First-principles data

Task: estimate the r²SCAN result for hexagonal Sr₂PdAuP₂ (P6̄m2, No. 187).
Answer: Pd 4d orbital occupancy per atom 9.4, palladium 4d band centre (filled states only, Fermi level at zero) -2.98 eV, Au 5d orbital occupancy per atom 9.7, gold 5d band centre (filled states only, Fermi level at zero) -5.13 eV, P 3p orbital occupancy per atom 4.4 and phosphorus 3p band centre (filled states only, Fermi level at zero) -2.77 eV

Task: estimate the r²SCAN result for orthorhombic La₇Ru₂Ag₂ (Imm2, No. 44).
Answer: Ag 4d orbital occupancy per atom 9.7 and silver 4d band centre (filled states only, Fermi level at zero) -5.17 eV

Q: What does r²SCAN give for hexagonal Y₃RuIn₅ (P6̄2m, No. 189)?
A: The In 5p orbital occupancy per atom is 2.3 and the indium 5p band centre (filled states only, Fermi level at zero) is -2.45 eV.

Task: estimate the r²SCAN result for orthorhombic Sr₄PtZn₃ (Pmm2, No. 25).
Answer: Pt 5d orbital occupancy per atom 9.5, platinum 5d band centre (filled states only, Fermi level at zero) -2.98 eV, Zn 3d orbital occupancy per atom 10 and zinc 3d band centre (filled states only, Fermi level at zero) -7.38 eV

Task: estimate the r²SCAN result for tetragonal UPdPt₆ (P4/mmm, No. 123).
Answer: U 6d orbital occupancy per atom 3.2, uranium 6d band centre (filled states only, Fermi level at zero) -4.28 eV, U 5f orbital occupancy per atom 2.8, uranium 5f band centre (filled states only, Fermi level at zero) -1.78 eV, Pd 4d orbital occupancy per atom 9.3 and palladium 4d band centre (filled states only, Fermi level at zero) -2.36 eV

Q: What does r2SCAN+rVV10 give for trigonal Cs₃Rb(SeO₃)₂ (P3̄m1, No. 164)?
A: The O 2p orbital occupancy per atom is 5.0 and the mean energy of the filled oxygen 2p states measured from the valence band edge is -1.93 eV.

Q: What does r²SCAN give for ScW2Tc3 (P4/mmm)?
A: The Sc 3d orbital occupancy per atom is 1.9, the scandium 3d band centre (filled states only, Fermi level at zero) is -1.94 eV, the W 5d orbital occupancy per atom is 4.8, the tungsten 5d band centre (filled states only, Fermi level at zero) is -3.58 eV, the Tc 4d orbital occupancy per atom is 6.2 and the technetium 4d band centre (filled states only, Fermi level at zero) is -2.81 eV.

Q: What does r²SCAN give for YGaSi (Imma)?
A: The Si 3p orbital occupancy per atom is 2.9 and the silicon 3p band centre (filled states only, Fermi level at zero) is -4.19 eV.

Task: estimate the r²SCAN result for tetragonal LiPu₄Tl₅ (P4/mmm, No. 123).
Answer: Tl 6p orbital occupancy per atom 1.8 and thallium 6p band centre (filled states only, Fermi level at zero) -1.91 eV

Q: What does r²SCAN give for triclinic Ta₄Nb₂W₅ (P1̄, No. 2)?
A: The Ta 5d orbital occupancy per atom is 4.0, the tantalum 5d band centre (filled states only, Fermi level at zero) is -1.96 eV, the Nb 4d orbital occupancy per atom is 4.3, the niobium 4d band centre (filled states only, Fermi level at zero) is -2.01 eV, the W 5d orbital occupancy per atom is 4.9 and the tungsten 5d band centre (filled states only, Fermi level at zero) is -2.25 eV.

Task: estimate the r²SCAN result for tetragonal FePd₉Ga₂ (P4/mmm, No. 123).
Answer: Fe 3d orbital occupancy per atom 6.3, iron 3d band centre (filled states only, Fermi level at zero) -4.05 eV, Pd 4d orbital occupancy per atom 9.3, palladium 4d band centre (filled states only, Fermi level at zero) -2.79 eV, Ga 4s orbital occupancy per atom 1.2 and gallium 4s band centre (filled states only, Fermi level at zero) -6.46 eV

Q: What does r²SCAN give for Nb3Rh2Pt3 (Pmmm)?
A: The Nb 4d orbital occupancy per atom is 4.1, the niobium 4d band centre (filled states only, Fermi level at zero) is -2.93 eV, the Rh 4d orbital occupancy per atom is 8.2, the rhodium 4d band centre (filled states only, Fermi level at zero) is -3.05 eV, the Pt 5d orbital occupancy per atom is 8.8 and the platinum 5d band centre (filled states only, Fermi level at zero) is -4.22 eV.

Q: What does r2SCAN+rVV10 give for Y5GaSe5 (C2/m)?
A: The Y 4d orbital occupancy per atom is 1.9, the Ga 4s orbital occupancy per atom is 1.2, the gallium 4s band centre (filled states only, Fermi level at zero) is -5.84 eV, the Ga 4p orbital occupancy per atom is 2.6, the gallium 4p band centre (filled states only, Fermi level at zero) is -0.85 eV and the Se 4p orbital occupancy per atom is 4.7.

Task: estimate the r²SCAN result for tetragonal CaAu₂ZnAl (I4̄m2, No. 119).
Answer: Au 5d orbital occupancy per atom 9.7, gold 5d band centre (filled states only, Fermi level at zero) -5.26 eV, Zn 3d orbital occupancy per atom 10, zinc 3d band centre (filled states only, Fermi level at zero) -7.67 eV, Al 3p orbital occupancy per atom 2.7 and aluminum 3p band centre (filled states only, Fermi level at zero) -3.52 eV

Q: What does r2SCAN+U give for monoclinic Zn₂CoTeO₆ (C2/c, No. 15)?
A: The Zn 3d orbital occupancy per atom is 9.9, the mean energy of the filled zinc 3d states measured from the valence band edge is -4.97 eV, the Co 3d orbital occupancy per atom is 7.2, the mean energy of the filled cobalt 3d states measured from the valence band edge is -2.41 eV, the Te 5s orbital occupancy per atom is 0.7 and the mean energy of the filled tellurium 5s states measured from the valence band edge is -10.50 eV.

Q: What does r²SCAN give for Y2Zn7Ga (P-4m2)?
A: The Y 4d orbital occupancy per atom is 2.6, the yttrium 4d band centre (filled states only, Fermi level at zero) is -1.95 eV, the Zn 3d orbital occupancy per atom is 10, the zinc 3d band centre (filled states only, Fermi level at zero) is -7.46 eV, the Ga 4s orbital occupancy per atom is 1.5 and the gallium 4s band centre (filled states only, Fermi level at zero) is -6.69 eV.

Q: What does r²SCAN give for monoclinic Bi₂MgPdO₆ (P2₁/c, No. 14)?
A: The Bi 6s orbital occupancy per atom is 1.8, the mean energy of the filled bismuth 6s states measured from the valence band edge is -8.60 eV, the Bi 6p orbital occupancy per atom is 1.3, the mean energy of the filled bismuth 6p states measured from the valence band edge is -3.92 eV, the Pd 4d orbital occupancy per atom is 7.9 and the mean energy of the filled palladium 4d states measured from the valence band edge is -4.13 eV.

Q: What does r2SCAN+rVV10 give for orthorhombic RbNiPaSe₃ (Cmcm, No. 63)?
A: The Rb 4p orbital occupancy per atom is 6.0, the mean energy of the filled rubidium 4p states measured from the valence band edge is -11.68 eV, the Ni 3d orbital occupancy per atom is 8.9, the mean energy of the filled nickel 3d states measured from the valence band edge is -1.18 eV, the Pa 6d orbital occupancy per atom is 2.9 and the Pa 5f orbital occupancy per atom is 1.7.

Q: What does r2SCAN+rVV10 give for Tl2PbTcBr8 (P2/m)?
A: The Tc 4d orbital occupancy per atom is 5.3, the mean energy of the filled technetium 4d states measured from the valence band edge is -3.12 eV, the Br 4p orbital occupancy per atom is 5.3 and the mean energy of the filled bromine 4p states measured from the valence band edge is -2.10 eV.

Q: What does r²SCAN give for orthorhombic BaAgCuS₂ (Cmme, No. 67)?
A: The S 3p orbital occupancy per atom is 5.2 and the mean energy of the filled sulfur 3p states measured from the valence band edge is -3.06 eV.

Q: What does r²SCAN give for monoclinic Ca₂InRhO₆ (P2₁/c, No. 14)?
A: The In 5s orbital occupancy per atom is 0.5, the mean energy of the filled indium 5s states measured from the valence band edge is -5.96 eV, the In 5p orbital occupancy per atom is 0.7, the mean energy of the filled indium 5p states measured from the valence band edge is -4.12 eV, the Rh 4d orbital occupancy per atom is 6.7 and the mean energy of the filled rhodium 4d states measured from the valence band edge is -4.30 eV.

Task: estimate the r2SCAN+rVV10 result for C10H14ClMnN5O5 (P-1).
Answer: N 2p orbital occupancy per atom 2.8, mean energy of the filled nitrogen 2p states measured from the valence band edge -6.03 eV, H 1s orbital occupancy per atom 0.5, mean energy of the filled hydrogen 1s states measured from the valence band edge -7.56 eV, Cl 3p orbital occupancy per atom 5.7 and mean energy of the filled chlorine 3p states measured from the valence band edge -2.60 eV

Task: estimate the r2SCAN+rVV10 result for monoclinic C₃H₃N₅O₄ (P2₁/c, No. 14).
Answer: N 2p orbital occupancy per atom 2.8 and mean energy of the filled nitrogen 2p states measured from the valence band edge -4.72 eV

Q: What does r²SCAN give for orthorhombic ScRhAs (Pnma, No. 62)?
A: The Sc 3d orbital occupancy per atom is 1.9, the scandium 3d band centre (filled states only, Fermi level at zero) is -2.40 eV, the Rh 4d orbital occupancy per atom is 8.3, the rhodium 4d band centre (filled states only, Fermi level at zero) is -2.86 eV, the As 4s orbital occupancy per atom is 1.5 and the arsenic 4s band centre (filled states only, Fermi level at zero) is -12.20 eV.